hexagonal Hg3AsS4Br (P6_3mc, #186), based on the r2SCAN crystal structure by HISS -> calculated least direct gap 3.01 eV